With r2SCAN meta-GGA, we obtain for the F-decorated V_O near the interface between amorphous SiO2 and the (-201) face of β-Ga2O3 (at a depth of 1.0 Å inside the β-Ga2O3, measured from interface 1) (remark: one site in one model; one charge is only metastable; the same calculation in HSE06 missed its lab check) a transition level above valence band of β-Ga2O3 (+1/0) of 3.17 eV and a transition level above valence band of β-Ga2O3 (0/-1) of 3.58 eV.